{"formula": "C", "sg": "Fd-3m", "case": "W_{C}, spin state with total moment 1 μB for defect charge -1 and 0 μB for defect charge -2, metastable form of the defect at charge -1", "xc": "HISS", "remark": "such values missed their lab check", "vertical emission energy for radiative electron capture at charge state -1 [eV]": 1.99, "vertical photoionisation energy for electron release from charge state -2 [eV]": 2.82, "vertical emission energy for radiative hole capture at charge state -2 [eV]": 3.20, "vertical optical ionization energy, hole to the valence band, initial charge state -1 [eV]": 4.03}
{"formula": "alpha-Al2O3", "sg": "R-3c", "case": "Ge on Al's site next to a vacancy of O, net spin 0 μB at charge +3 and 1 μB at charge +2, in a metastable form at charge +2", "xc": "r2SCAN meta-GGA", "remark": "one charge is never the lowest (negative U); the pair isn't bound at some charges; such energies were too low in their lab check", "vertical emission energy for radiative electron capture at charge state +3 [eV]": 3.64, "vertical photoionisation energy for electron release from charge state +2 [eV]": 6.77, "vertical emission energy for radiative hole capture at charge state +2 [eV]": 0.38, "vertical optical ionization energy, hole to the valence band, initial charge state +3 [eV]": 3.51}
{"formula": "BN", "sg": "F-43m", "case": "V_{N}, M_tot = 0 μ_B at q = +1, M_tot = 1 μ_B at q = 0", "xc": "DD-r2SCAN", "remark": "such values missed their lab check", "vertical emission energy for radiative electron capture at charge state +1 [eV]": 0.91, "vertical photoionisation energy for electron release from charge state 0 [eV]": 2.73, "vertical emission energy for radiative hole capture at charge state 0 [eV]": 3.95, "vertical optical ionization energy, hole to the valence band, initial charge state +1 [eV]": 5.77}
{"formula": "gallium nitride (GaN)", "case": "S_{N}–V_{Ga} pair, spin state with total moment 3 μB for defect charge +1 and 2 μB for defect charge 0, metastable form of the defect at charge 0", "xc": "r2SCAN meta-GGA", "remark": "the spin is unsure; such energies were too low in their lab check", "vertical emission energy for radiative electron capture at charge state +1 [eV]": 1.35, "vertical photoionisation energy for electron release from charge state 0 [eV]": 2.18, "vertical emission energy for radiative hole capture at charge state 0 [eV]": 0.18, "vertical optical ionization energy, hole to the valence band, initial charge state +1 [eV]": 1.02}
{"formula": "HfO2", "sg": "Pca21", "case": "C on O's site, on the O site with 4 Hf neighbours at a mean 2.18 Å, net spin 1 μB at charge -1 and 0 μB at charge -2", "xc": "HSE06 hybrid DFT", "remark": "such energies were too low in their lab check", "vertical emission energy for radiative electron capture at charge state -1 [eV]": 1.90, "vertical photoionisation energy for electron release from charge state -2 [eV]": 4.03, "vertical emission energy for radiative hole capture at charge state -2 [eV]": 2.05, "vertical optical ionization energy, hole to the valence band, initial charge state -1 [eV]": 4.18}
{"formula": "α-quartz SiO2", "sg": "P3221", "case": "F on O's site next to a vacancy of O, net spin 0 μB at charge +1 and 1 μB at charge 0", "xc": "r2SCAN meta-GGA", "remark": "such energies were too low in their lab check", "vertical emission energy for radiative electron capture at charge state +1 [eV]": 0.16, "vertical photoionisation energy for electron release from charge state 0 [eV]": 4.55, "vertical emission energy for radiative hole capture at charge state 0 [eV]": 2.06, "vertical optical ionization energy, hole to the valence band, initial charge state +1 [eV]": 6.45}
{"formula": "HfZrO4", "sg": "Pc", "case": "N on O's site, on the O site with 1 Hf + 2 Zr neighbours at a mean 2.11 Å, net spin 0 μB at charge +3 and 1 μB at charge +2, in a metastable form at charge +2", "xc": "HISS", "remark": "it has rearranged away from the named sites; a lower electronic state was found; such values missed their lab check", "vertical emission energy for radiative electron capture at charge state +3 [eV]": 0.41}
{"formula": "MgO", "sg": "Fm-3m", "case": "Tc on Mg's site, net spin 2 μB at charge +3 and 3 μB at charge +2", "xc": "DD-r2SCAN", "remark": "such values missed their lab check", "vertical emission energy for radiative electron capture at charge state +3 [eV]": 6.60, "vertical optical ionization energy, hole to the valence band, initial charge state +3 [eV]": 2.02}
{"formula": "rutile TiO2", "sg": "P42/mnm", "case": "Rh_{Ti}, net moment 2 μB in the +1 state and 1 μB in the 0 state, metastable atomic configuration in the +1 and 0 states", "xc": "HSE06 hybrid DFT", "remark": "depends on the cell's size; such energies were too low in their lab check", "vertical emission energy for radiative electron capture at charge state +1 [eV]": 1.88, "vertical photoionisation energy for electron release from charge state 0 [eV]": 3.30}
{"formula": "monoclinic ZrO2", "sg": "P21/c", "case": "interstitial C, net spin 1 μB at charge +3 and 0 μB at charge +2, in a metastable form at charge +2", "xc": "r2SCAN meta-GGA", "remark": "one charge is never the lowest (negative U); such energies were too low in their lab check", "vertical emission energy for radiative electron capture at charge state +3 [eV]": 0.73, "vertical photoionisation energy for electron release from charge state +2 [eV]": 4.04}
{"formula": "aluminum nitride (AlN)", "case": "Ti_{Al}–H_{i} pair, spin state with total moment 1 μB for defect charge +1 and 0 μB for defect charge 0, metastable form of the defect at charge +1", "xc": "r2SCAN meta-GGA", "remark": "one charge is never the lowest (negative U); such energies were too low in their lab check", "vertical emission energy for radiative electron capture at charge state +1 [eV]": 3.00, "vertical optical ionization energy, hole to the valence band, initial charge state +1 [eV]": 1.90}
{"formula": "β-Si3N4", "sg": "P63/m", "case": "P on Si's site next to interstitial O, net spin 1 μB at charge -2 and 0 μB at charge -3, in a metastable form at charge -2", "xc": "r2SCAN meta-GGA", "remark": "it has rearranged away from the named sites; one charge is never the lowest (negative U); such energies were too low in their lab check", "vertical emission energy for radiative electron capture at charge state -2 [eV]": 1.07, "vertical photoionisation energy for electron release from charge state -3 [eV]": 3.39, "vertical emission energy for radiative hole capture at charge state -3 [eV]": 1.59, "vertical optical ionization energy, hole to the valence band, initial charge state -2 [eV]": 3.92}
{"formula": "4H-SiC", "case": "Ga_{Si}–V_{Si} pair, hh configuration (hexagonal Si site + hexagonal Si site), total magnetic moment 1 μB for q = 0 and 2 μB for q = -1, metastable configuration for q = -1", "xc": "DD-r2SCAN", "remark": "the same atoms are lower as another defect; may be a broken-symmetry spin state; the spin is unsure; the pair isn't bound at some charges; such values missed their lab check", "vertical emission energy for radiative electron capture at charge state 0 [eV]": 2.43, "vertical photoionisation energy for electron release from charge state -1 [eV]": 3.01, "vertical emission energy for radiative hole capture at charge state -1 [eV]": 0.49, "vertical optical ionization energy, hole to the valence band, initial charge state 0 [eV]": 1.07}
{"formula": "cubic BAs", "sg": "F-43m", "case": "Ti on B's site, net spin 0 μB at charge +1 and 1 μB at charge 0, in a metastable form at charge +1", "xc": "HISS", "remark": "such values missed their lab check", "vertical emission energy for radiative electron capture at charge state +1 [eV]": 1.85, "vertical photoionisation energy for electron release from charge state 0 [eV]": 1.94, "vertical emission energy for radiative hole capture at charge state 0 [eV]": 0.21, "vertical optical ionization energy, hole to the valence band, initial charge state +1 [eV]": 0.30}
{"formula": "Si", "case": "Bi_{Si}–Sb_{Si} pair, M_tot = 0 μ_B at q = +2, M_tot = 1 μ_B at q = +1", "xc": "HISS", "remark": "the pair isn't bound at some charges; such values missed their lab check", "vertical emission energy for radiative electron capture at charge state +2 [eV]": 0.33, "vertical photoionisation energy for electron release from charge state +1 [eV]": 0.40, "vertical emission energy for radiative hole capture at charge state +1 [eV]": 1.02, "vertical optical ionization energy, hole to the valence band, initial charge state +2 [eV]": 1.09}
{"formula": "gallium arsenide (GaAs)", "case": "Zn_{Ga}–V_{Ga} pair, M_tot = 2 μ_B at q = 0, M_tot = 1 μ_B at q = -1", "xc": "HSE06 hybrid DFT", "remark": "the same atoms are lower as another defect; it has rearranged away from the named sites; such energies were too low in their lab check", "vertical emission energy for radiative electron capture at charge state 0 [eV]": 0.28, "vertical photoionisation energy for electron release from charge state -1 [eV]": 1.33, "vertical optical ionization energy, hole to the valence band, initial charge state 0 [eV]": 1.07}